Sn2SiGe4C in Pm, monoclinic was studied in HSE (remark: doubtful: it includes the strain energy of another functional's geometry), where its energy of mixing ΔE_mix (reference states: Sn2Ge5C and Sn2Si5C, both in space group Pm) equals -14.59 meV per atom.